Bi₁₅AuGe₁₆Te₄₈ [C2] by r2SCAN+rVV10 => shear modulus 12 GPa, elastic modulus 31 GPa
SmMgPt(11-20) [P-62m] by RPBE => RPBE molecular adsorption energy of N₂ -0.64 eV
TaNb₄B₆ [Amm2] by DFT (r2SCAN) => density ρ 8.65 g/cc, E_compound − E_competing phases 1 meV per atom, cohesion energy 7.29 eV/atom, DOS at E_F 0.25 per eV per atom
GeSi2S6 [C2/c] by DD-r2SCANH with spin-orbit coupling => computed electronic band gap 3.33 eV